DFT results

| compound | system | method | remark | Ru 3d5/2 core-level binding energy relative to EF (calibrated against one experimental peak) [eV] | Ru 3d5/2 core-level shift with respect to the substrate line [eV] |
|---|---|---|---|---|---|
| clean Ru(0001) surface | surface Ru atom (bonded to 9 Ru, and to C of the adsorbate; level with the adsorbate-free surface's top heavy atom; one of 3 alike) beside reacted Hf(MeCp)2Me(OMe) (split into C13H17HfO (on Ru) and CH3 (on Ru)), θ = 0.63 nm⁻² | RPBE ΔSCF on r²SCAN+rVV10 geometries | its lab check passed, but had no case like this; other products may be lower | 279.71 | -0.29 |